Calculated properties

r2SCAN shifted to the HSE06 gap gives Ta2O9Te2 [P2_1/c, no. 14] a long-wavelength refractive index of 2.05, a high-frequency relative permittivity of 4.21, an index of refraction n for 589 nm light of 2.11, a Δn (long-wavelength limit) of 0.024, an optical anisotropy Δn (589 nm) of 0.025 and a constringence of 26.